First-principles data

| Compound | Symmetry | Case | Functional | Remark | Work function Φ [eV] |
|---|---|---|---|---|---|
| HfFeNiSi₂ (100) | I4̄m2 | 7.4 Å thick film | PBEsol | - | 4.65 |
| Fe₃B₂ (101) | P4/mbm | 7.5 Å thick film | HSE06 | doubtful | 4.18 |
| niobium disulphide | - | phosphorus at the sulfur position in a sheet, 1/24 substitution | r2SCAN+SOC | doubtful | 5.50 |
| Pd₈Te (100) | I4/mmm | 8.3 Å thick film | r2SCAN+SOC | - | 4.72 |
| PdAuNiSn₂ (112̄0) | P3m1 | 8.7 Å thick film | PBEsol | - | 4.65 |
| Ta3Mo2Rh | Cmmm | (010) surface, 13.4 Å film | HSE06 | - | 4.91 |
| BaCrS₂ (001) | P4/nmm | 9.0 Å thick film | r2SCAN+rVV10 | - | 3.12 |
| CoTi2S4 | C2/m | (001) surface, 10.2 Å film | r2SCAN+rVV10 | - | 5.11 |
| MgSc₂Ir | - | thin film exposing the (110) face, around 9 Å in thickness, indices relative to the ordered structure's axes, outermost Ir exchanged for Rh | optB86b-vdW | - | 3.72 |
| Rh₅CoAl₄ (110) | P4/mmm | 6.3 Å thick film | HSE06 | - | 4.65 |
| ScPdP (101̄0) | P6̄2m | 11.3 Å thick film | r2SCAN+SOC | - | 2.89 |
| YZr3C2S2 | P3m1 | (11-20) surface, 5.2 Å film | PBEsol | - | 3.22 |
| NbSn2PtS8 | P2/m | sheet, 1 layer | rVV10 | doubtful | 5.83 |
| Ti5Mo | P-1 | (110) surface, 7.9 Å film | PBEsol | - | 3.87 |
| Co₂Pt₂NiAl | - | thin film exposing the (110) face, ca. 8 Å thick, outermost aluminum exchanged for copper | PBEsol | - | 5.15 |
| LuScS₂Br₂ | - | neutral lutetium vacancy defect in a sheet, supercell size: 36 atoms | r2SCAN+D3(BJ) | doubtful | 7.08 |